DFT results

Crystal & Space group & Case & Functional & Remark & Result \\
\hline
Cu2HfGeS4 & Cm & - & DFT-r2SCAN & - & crystal density 5.71 g/cm³; decomposition energy ΔE$_{d}$ (compound minus competing phases) 77 meV per atom \\
NdCuO$_{2}$ & R-3m, #166 & - & DFT-r2SCAN & 4f moments left out & net magnetic moment μ 0.0 Bohr magnetons per atom \\
1T-Gd$_{2}$CCl$_{2}$ & - & - & r²SCAN+rVV10 & - & crystal density 5.88 g/cm³; decomposition energy ΔE$_{d}$ (compound minus competing phases) 12 meV per atom; cohesion energy 5.55 eV atom⁻¹ \\
PbZr3Si4O16 & P-4m2 & - & r²SCAN+rVV10 & - & crystal density 5.32 g/cm³; decomposition energy ΔE$_{d}$ (compound minus competing phases) 25 meV per atom; cohesion energy 6.67 eV atom⁻¹ \\
GaN: GaN with 1 C, 1 O and 1 H added, and 2 Ga and 1 N removed, structure f29b28 & - & - & our DFT code (PBEsol) & - & relative energy (starting structure = 0) -14.81 eV \\
Li$_{3}$AgTe$_{2}$ & Cmcm, #63 & - & DFT-r2SCAN & - & formation energy from the elements -0.9 eV atom⁻¹ \\
InTiSBr$_{5}$(0 0 1) surface & P-1, #2 & - & the study of adsorption in HSE06+D4 (starting from r²SCAN+rVV10's structures) & - & ΔE$_{ads}$ of H (HSE06-D4) -0.12 eV \\
Li$_{2}$TiTeO$_{6}$ & R-3, #148 & - & DFT-r2SCAN & - & formation energy from the elements -2.2 eV atom⁻¹ \\
ReO$_{2}$I$_{2}$ & I4/mmm, #139 & - & vdW-DF-cx & - & average volume per atom 23 Å^3/atom \\
BaHg2ZnS4 & I222 & - & r²SCAN+rVV10 & - & formation energy from the elements -1.0 eV atom⁻¹ \\
Rb$_{2}$Zn$_{3}$O$_{4}$ & Iba2, #45 & - & r²SCAN+rVV10 & - & formation energy from the elements -1.6 eV atom⁻¹ \\
AcPdGa3 & Cmcm & - & DFT-r2SCAN & - & crystal density 8.66 g/cm³; decomposition energy ΔE$_{d}$ (compound minus competing phases) -41 meV per atom; cohesion energy 4.00 eV atom⁻¹; total DOS at the Fermi energy 0.39 per eV per atom \\
BeInF5 & P-1 & - & r²SCAN+rVV10 & - & average volume per atom 13 Å^3/atom \\
Pd$_{3}$Bi$_{2}$S$_{2}$ & I2$_{1}$3, #199 & - & DFT-r2SCAN & - & formation energy from the elements -0.4 eV atom⁻¹ \\
CoAlO$_{3}$ & R-3, #148 & ion: Cu, by: interstitial & the learned potential PET-MAD (on structures that it relaxed and DFT didn't) & - & activation energy for interstitial copper hopping from a machine-learning force field 3.38 eV; 3D migration barrier of interstitial Cu (machine-learning potential) 3.38 eV \\
4H-SiC, doped with 10^18 cm⁻³ Ga, grown at 1400 °C with anion share 0.8 & - & - & VASP (PBEsol with hybrid band edges) & - & log₁₀ of the hole density in cm⁻³ 15.03; log₁₀ of the charge carried by compensating defects in e per cm³ 14.04; supersaturation expressed as a chemical potential difference 0.227 eV \\